V2Ru (P-3m1) was studied in RPA@r2SCAN, where its ΔEf equals -0.3 eV/atom.